Computed values

- 3C-SiC (F-43m), Ni on Si's site, net spin 0 μB at charge +2 and 1 μB at charge +1: HISS (remark: this method missed its lab check) trap level E_t − E_v (2+/1+) 0.10 eV, trap depth E_c − E_t (2+/1+) 2.66 eV
- cubic indium(III) arsenide (InAs) (F4̄3m), (111) coherent twin boundary, ortho-twin, ε_∥ = −2% (biaxial): r²SCAN (remark: not checked against measurements) fault energy per unit area 11.1 mJ/m²
- polar orthorhombic (Pca21) HfO₂ with Al on 12.5% of the cation sites and Nb on 12.5% of the cation sites, fully relaxed, single Hf₂₄Al₄Nb₄O₆₄ SQS: LDA (remark: not checked against measurements) average ion-clamped dielectric constant ε_∞ 5.26
- amorphous Ga-Zn-O with Ga:Zn = 2:1, H atom (neighbours Ga at 1.58 Å (which has 3 O), Ga at 1.94 Å (4 O); nearest O at 2.46 and 2.49 Å; H at 2.20 Å) at an O vacancy holding two H (charge 0; as two H on metals; the missing O was bonded to 3 Ga; nearest metals Ga at 1.9 Å, Ga at 2.0 Å, Ga at 2.4 Å, Ga at 3.3 Å and Ga at 3.4 Å): r²SCAN (remark: such values missed their lab check, which had only other elements; a learned potential made the glass) nuclear quadrupole coupling constant C_Q of ²H 0.096 MHz, EFG tensor asymmetry 0.04